Computed values

N12 gives Cs₂Zn₃Cd₅P₂As₄ (Fmm2) (remark: doubtful: the cell and its end members may not have kept one structure) a mixing energy relative to CsZn₄PAs₂ and CsCd₄PAs₂ in the P4/mmm structure of 30.94 meV atom⁻¹.